DFT results

When ordered W0.75Mo0.25Se2 (Pm) is calculated with PBE+D3(BJ), the mean distance from the Se site to its 3 nearest neighbours is 2.566 Å.

When hafnium titanium vanadium selenide (HfTi2VSe8) (P2/m) is calculated with DFT (PBEsol), the mean distance from the Se site to its 3 nearest neighbours is 2.537 Å.

When zirconium tungsten selenide (ZrWSe4) (P2/m) is calculated with rev-vdW-DF2, the mean distance from the Se site to its 3 nearest neighbours is 2.626 Å.

When hafnium platinum selenide (HfPtSe4) (P2/m) is calculated with r2SCAN+D3(BJ), the mean distance from the Se site to its 3 nearest neighbours is 2.604 Å.